Relaxed structures from a DFT study of the recoil ejection of TiCl3 from the surface of initially bare TiN(100), then modified (N replaced by 3 Cl: 5.6 per nm²)

They can include metastable forms, forms that only their symmetry keeps from distorting, and reference structures, such as a clean host or a free molecule. Many lattices were held, and may come from another functional. Learned potentials proposed many of the starting structures, and made any amorphous part.

A slab (12 Cl, 28 N and 32 Ti atoms), relaxed in r2SCAN with the first 32 atoms held:
72
Lattice="8.4487 0 0 0 8.4487 0 0 0 26.1" pbc="T T F"
N 0 0 2
Ti 2.112 0 2
N 4.224 0 2
Ti 6.337 0 2
Ti 0 2.112 2
N 2.112 2.112 2
Ti 4.224 2.112 2
N 6.337 2.112 2
N 0 4.224 2
Ti 2.112 4.224 2
N 4.224 4.224 2
Ti 6.337 4.224 2
Ti 0 6.337 2
N 2.112 6.337 2
Ti 4.224 6.337 2
N 6.337 6.337 2
Ti 0 0 4.112
N 2.112 0 4.112
Ti 4.224 0 4.112
N 6.337 0 4.112
N 0 2.112 4.112
Ti 2.112 2.112 4.112
N 4.224 2.112 4.112
Ti 6.337 2.112 4.112
Ti 0 4.224 4.112
N 2.112 4.224 4.112
Ti 4.224 4.224 4.112
N 6.337 4.224 4.112
N 0 6.337 4.112
Ti 2.112 6.337 4.112
N 4.224 6.337 4.112
Ti 6.337 6.337 4.112
Ti 0.063 2.1 6.195
N 2.122 2.114 6.219
Ti 2.126 4.244 6.199
Ti 6.336 4.214 6.239
N 2.109 6.333 6.174
N 6.308 6.341 6.241
Ti 4.186 6.351 6.157
Ti 2.115 8.431 6.198
N 0.004 0.013 6.309
Ti 6.315 0.012 6.303
N 6.352 2.111 6.269
N 0.017 4.218 6.278
N 4.221 4.226 6.264
Ti 0.029 6.353 6.266
N 4.203 8.444 6.314
Ti 4.19 2.102 6.407
Ti 4.425 4.156 8.313
N 6.386 4.203 8.304
N 8.191 6.336 8.292
Ti 4.357 0.193 8.443
Ti 6.375 2.123 8.433
Ti 8.289 4.459 8.361
Ti 6.204 6.307 8.354
N 6.287 8.431 8.435
N 4.264 2.175 8.522
Ti 8.216 8.213 8.453
Cl 2.153 7.915 8.716
Cl 2.194 4.67 8.768
Cl 0.39 2.11 8.895
Cl 4.856 5.523 10.294
Ti 4.242 2.254 10.54
Cl 4.189 0.024 10.919
Cl 8.178 8.054 10.938
Cl 6.425 2.378 11.014
Cl 8.347 4.817 10.979
Cl 2.667 3.04 11.868
Ti 8.335 6.324 12.751
Cl 1.758 7.27 13.393
Cl 6.519 7.235 13.597
Cl 8.406 4.598 14.142
